| compound | space group | system | theory | remark | result |
|---|---|---|---|---|---|
| cubic AlSb | - | Al-site In, neutral | r²SCAN + T-matrix | not checked against measurements | frequency of resonant phonon scattering 1.5 THz |
| non-crystalline Si3N4 with 4.3 surface NH2 and 4.3 surface NH per square nanometer | - | tricarbonyl(trimethylenemethane)ruthenium adsorbed on a full inhibitor layer of benzenethiol (bound by PhSH + NH2* → C6H5S* + NH3; 3.4 per nm²), 1.16 nm² cell, gas at 10 Pa | transition-state theory on HSE06-D3(BJ)//r²SCAN+rVV10 | not checked against measurements; one patch of a glass that a learned potential made; the slab has a lower form; with estimated vibrations | base-10 logarithm of the equilibrium fractional coverage of the intact adsorbate at 250 °C, without reactions -9.5 |
| gaseous CrI | - | name: chromium monoiodide | ωB97X-D3(BJ) | - | zero-point vibrational energy 0.016 eV; harmonic frequency 257 1/cm |
| Br-covered Mo(111) surface (atomic Br adlayer) | - | 1.2 nm² cell | RPBE//rev-vdW-DF2 | the surface itself rearranges; at best metastable in rev-vdW-DF2 | average formation energy per adsorbed species at 11.6 per square nanometre, relative to Br2 in the gas phase -1.26 eV |
| amorphous InGaZnO4 | - | O atom (bonded to 1 In, 1 Ga and 2 Zn at 1.92 to 2.18 Å), defect-free, quenched sample 4 | r2SCAN meta-GGA | such values missed their lab check; a learned potential made the glass; the sign means little, as η is near 1 | ¹⁷O quadrupole coupling constant (C_Q) 1.52 MHz; ηQ 0.93 |
| the gas-phase dissociative ionization e⁻ + SiMe(NCO) → Si(NCO)⁺ + CH3 + 2 e⁻ | - | - | r²SCAN-D4//ωB97X-D3(BJ) | not checked against measurements | thermochemical onset at 0 K 9.97 eV |
| Au | Fm-3m | averaged over orientations, single crystal with fully diffuse surfaces | PBEsol + a Boltzmann size-effect model | - | thin-film resistivity at 295 K and 5 nm thickness 9.30 μΩ·cm; thin-film resistivity at 295 K and 10 nm thickness 6.11 μΩ·cm; thin-film resistivity at 295 K and 20 nm thickness 4.32 μΩ·cm; thin-film resistivity at 295 K and 50 nm thickness 3.13 μΩ·cm |
| amorphous In-Zn mixed oxide with a molar In-to-Zn ratio of 1:1 | - | In atom (bonded to 6 O; 3.93 Å from the defect) at interstitial H (charge +1; as a hydroxyl; nearest metals Zn at 2.4 Å, Zn at 2.6 Å, In at 2.6 Å, In at 2.8 Å and In at 3.0 Å) | r2SCAN meta-GGA | not checked against measurements; a learned potential made the glass; without the cell's charged background, about 0.2 eV higher per unit of positive charge; with the core hole its sign may differ | In 1s BE shift (initial state only) vs. mean In BE of the defect-free film 0.12 eV; initial-state indium 1s core-electron binding energy minus that of the same atom without the defect 0.39 eV |
| alpha-Ga2O3 | - | Ga-site W, with the pure elements as reservoirs | HSE06 hybrid DFT | a hybrid suits this metal reservoir poorly; not checked against measurements | formation energy with the Fermi level at midgap -0.54 eV; most stable charge state with the Fermi level at midgap 3 e; E_f(q = +3, EF = E_VBM) -7.50 eV; E_f(q = +2, EF = E_VBM) -4.70 eV; E_f(q = +1, EF = E_VBM) -1.30 eV; E_f(q = 0, EF = E_VBM) 2.90 eV |
| the gas-phase ion-pair formation e⁻ + WSF → WS⁺ + F⁻ + e⁻ | - | - | CCSD(T)//ωB97X-D3(BJ) | not checked against measurements | thermochemical onset at 0 K 10.09 eV |
| interstitial H in amorphous In-Ga-Zn-O with an In:Ga:Zn atomic ratio of 5:1:6 | - | 162-atom sample no. 2 | DD-PBE0 | a learned potential made the glass; the activation energy is too high, to judge by measurements | long-range diffusion barrier relative to the most stable site, q = +1 1.12 eV |
| the reactant complex of the gas-phase oxidative addition RhCl(PF3)2 + NH3 → RhH(NH2)Cl(PF3)2 | - | singlet | ωB97X-D3(BJ) | - | S_rel (298 K, 1 bar, separated reactants as zero) -148.8 J/(mol K); sum of Hirshfeld charges on the atoms of the first reactant -0.24 e |
| rock-salt LaTe | Fm-3m | r2SCAN structure | r²SCAN + Boltzmann transport with a constant relaxation time | this method missed its lab check on Hall coefficients for a constant mean free path; without dispersion, so weakly bound layers or chains may lie too far apart | ordinary Hall coefficient for ωcτ ≪ 1 at 295 K (RH < 0 for electrons) -3.70 ×10⁻¹⁰ m³/C |
| Sc–N bond cleavage in Sc(OH)2(H2O)-NHSc(OH)2(H2O) (a cluster model of ScN) by OH⁻ in aqueous solution | - | 3 further explicit waters, etchant at 1 mol/L, hydrolysis | ωB97M-V/C-PCM//B3LYP-D4 | this method missed its lab check; the metal has fewer neighbors than in many solids, so may react far more easily than its film; the metal may hold too few waters; ωB97M-V's barriers on metals are below measured ones; forms with a further bridge, which can be much lower, were left out | largest free energy barrier at 25 °C measured from the reactants or any preceding minimum 46.0 kJ/mol; log10 of the Eyring rate constant per bond (s⁻¹) at 25 °C and 1 M etchant 4.7 |
| H-passivated Si(100)-2×1 surface made up of H–Si–Si–H dimers | - | cell's unreacted Si-H bonds (5, held in place) around the step Si-H* + Hf(NEtMe)4 → Si-Hf(NEtMe)3* + HNEtMe, 1.2 nm² cell | PBEsol Born charges | not checked against measurements; rough, from few k-points | total IR intensity of their stretching modes before the reaction step (electric field normal to the surface) 68 km/mol |
| amorphous SiO2 with 4.1×10¹⁴ OH/cm² | - | RuO4 adsorbed on a full inhibitor layer of HCOOH (bound by HCOOH + OH* → CHO2* + H2O; 4.1 per nm²), 1.45 nm² cell | transition-state theory on rev-vdW-DF2//r²SCAN+rVV10 | not checked against measurements; one patch of a glass that a learned potential made; the slab has a lower form; with estimated vibrations | Arrhenius desorption activation energy of the intact molecule at 250 °C 0.37 eV; common logarithm of k_des in s⁻¹ for the molecularly adsorbed species leaving intact at 150 °C 10.9; common logarithm of k_des in s⁻¹ for the molecularly adsorbed species leaving intact at 250 °C 11.8; common logarithm of k_des in s⁻¹ for the molecularly adsorbed species leaving intact at 350 °C 12.4 |
| Si-Ge bond breaking by H2O in the water-solvated SiH(GeH3)(SiH3)-GeH3 cluster model of SiGe | - | 3 further explicit waters, in pure water, associative path | LC-ωPBE-D3(BJ)/SMD//B3LYP-D4 | this method missed its lab check; the change with temperature is unreliable; rough, as its top isn't a saddle; ωB97M-V's barriers for Ge and SiGe are far above those from measured etch rates | log10 of the per-bond transition state theory rate in s⁻¹ at 80 °C in pure H2O -8.7; log10 of the per-bond transition state theory rate in s⁻¹ at 160 °C in pure H2O -6.1 |
| aqueous-phase [PtCl(OH)(H2O)2] | - | square planar, singlet | B3LYP-D4/C-PCM with no outer waters | - | bond distance R(Pt–Cl) 2.296 Å; length of the Pt–O(H) bond 1.978 Å; distance between platinum and the coordinated water oxygen 2.115 Å |
| perovskite CaTiO3 | - | (001) film at +1% biaxial strain, space group P21, pseudocubic axes a ≤ b, single domain at 0 K and fixed strain | DFT-LDA | the same calculation in r2SCAN+rVV10 missed its lab check; functionals disagree on how polar it is; the cell is polar, so this may be a frozen ferroelectric's response; its symmetry isn't settled; r2SCAN+rVV10 overestimates undoped CaTiO3's permittivity | out-of-plane differential permittivity averaged over fields from −1 to +1 MV/cm 115; field-induced polarization perpendicular to the film at 1 MV/cm 10.08 μC cm⁻²; energy stored per unit volume at a through-thickness field of 1 MV/cm 4.56 J/cm³ |
| ZB InP | - | P-site Ga, net spin 0 μB at charge +4 and 1 μB at charge +3, in a metastable form at charge +3 | HSE06 hybrid DFT | it has rearranged away from the named sites; one charge is never the lowest (negative U) | mass-weighted displacement ΔQ between charge states +4 and +3 5.14 amu^½ Å; largest atom displacement on changing charge state, +4/+3 0.42 Å |
| gaseous ScCp2(NHMe) | - | - | PBE0-D3(BJ) | - | electric dipole moment 0.34 D; energy of the highest occupied molecular orbital -6.00 eV; calculated HOMO–LUMO gap 4.88 eV; zero-point correction 583.9 kJ/mol; entropy at 298 K and standard pressure 467 J/(mol K); harmonic frequency of the mode with the highest IR intensity 800 1/cm |
| the aqueous cleavage of the Ti-N bond of Ti(OH)3-NH2 (a cluster model of the oxidised surface of a nitride of Ti) by HF with H3O⁺ | - | 3 further explicit waters, etchant at 1 mol/L, its parts already together, a path on which the metal first binds the new group | PBE0-D3(BJ)/SMD//B3LYP-D4 | this method missed its lab check; includes the metal's uptake of water; the metal may hold too few waters | free energy of the pre-reaction complex with respect to the isolated reactants at 25 °C -44.0 kJ/mol; relative Gibbs free energy of TS1 (Ti-F bond forming and 2 H transfers, 25 °C, separated reactants set to zero) -26.6 kJ/mol; Gibbs energy with respect to the infinitely separated reactants of the intermediate with the bond intact and a new group other than water coordinated to the metal at 25 °C -77.8 kJ/mol; Gibbs free energy of TS2 (Ti–N bond cleavage with H transfer) relative to the separated reactants at 25 °C -37.9 kJ/mol; G(product complex) − G(separated reactants) at 25 °C -78.6 kJ/mol |
| the gas-phase dissociation InO(OH)⁻ → InO⁻ + OH | - | - | ωB97M-V//ωB97X-D3(BJ) | not checked against measurements | dissociation energy (T = 0 K) 2.39 eV |
| amorphous phase of In-Ga-Zn-O with 1:3:2 cation stoichiometry | - | Ga atom (with a share of the trapped electrons; neighbours O at 1.85, 1.89 and 1.99 Å; nearest metal Ga at 2.53 Å; 1.61 Å from the defect) at an O vacancy (charge 0; the missing O was bonded to 3 Ga; nearest metals Ga at 1.4 Å, Ga at 1.6 Å, Ga at 3.3 Å, Zn at 3.3 Å and Zn at 3.3 Å) | r2SCAN meta-GGA | such values missed their lab check; a learned potential made the glass | ⁷¹Ga QCC (C_Q) 28.9 MHz; ηQ 0.12 |
| the aqueous conversion of [Pb(NH3)2(OH)(H2O)]⁺ (distorted seesaw, singlet) to [Pb(NH3)2(OH)]⁺ (trigonal pyramidal, singlet) | - | balanced by liquid water | LC-ωPBE-D3(BJ)/SMD//B3LYP-D4 with no outer waters | not checked against measurements | standard Gibbs energy difference (products − reactants) at 25 °C -8.5 kJ/mol |
| gaseous tris(dimethylamido)antimony (Sb(NMe2)3) | - | C atom (bonded to 3 H and N; one of 6 alike), isolated molecule | r²SCAN+rVV10 | - | minimum C–H bond length 1.09 Å; distance from C to its farthest bonded H neighbor 1.10 Å; C–N bond length 1.45 Å |
| gaseous TiCl(NH3)⁺ | - | triplet, cation of: amminechlorotitanium | ωB97X-D3(BJ) | - | d(Ti–Cl) 2.188 Å; d(Ti–N) 2.199 Å; ∠Cl–Ti–N 107 ° |
| electrode reaction [MoO(OH)2(H2O)3]⁺ + H⁺ + e⁻ ⇄ [Mo(OH)3(H2O)3]⁺ in aqueous media | - | - | r²SCAN-D4/SMD//B3LYP-D4 with no outer waters | the same calculation in ωB97M-V/SMD missed its lab check; the method's mean absolute error on like measurements is 0.26 V | standard electrode potential vs SHE -0.44 V |
| HCOO* → HCO* + O* on Ni(111) | - | - | rev-vdW-DF2 | - | r(O···C) of the scissile bond in the transition structure 1.85 Å; imaginary frequency of the transition state (magnitude, rigid slab) 313 1/cm; net adsorbate charge at the transition state from Bader analysis -0.96 e; E_ZPE(TS) − E_ZPE(IS) -0.08 eV |
| solution-phase equilibrium C5H7O2⁻ + [Pd(H2O)4]²⁺ ⇌ [Pd(C5H7O2)(H2O)2]⁺ + 2 H2O (solvent: water) | - | ligand, in any protonation state: acetylacetonate | ωB97M-V/SMD//B3LYP-D4 with 12 explicit outer waters plus a DLPNO-CCSD(T) correction found without them | the same calculation in ωB97M-V/SMD missed its lab check; the method's mean absolute error on like measurements is 2.3 log units; a structure keeps a stray imaginary mode | log10 K_assoc at T = 25 °C 16.8 |
| elementary step CH3CH* + * → CH3C* + H* on NiSi2(111) with Si termination | - | - | optB88-vdW//rev-vdW-DF2 | the same calculation in rev-vdW-DF2 missed its lab check | activation energy from the adsorbed reactant 1.56 eV |
| HfSiO4 | I41/amd | N on O's site, in its lowest form at each charge | r2SCAN meta-GGA | the supercell may bias an open shell's anisotropy; not checked against measurements | strain derivative of the formation energy in charge state 0 under tensile biaxial strain in the (001) plane -44 meV/%; minimum ∂E_form/∂ε over orientations, uniaxial tension along [100] with lateral relaxation, charge state 0 -44 meV/%; dE_f/dε for uniaxial stress ∥ [100] (ε > 0 in tension, q = 0, max. over orientations) 2 meV/% |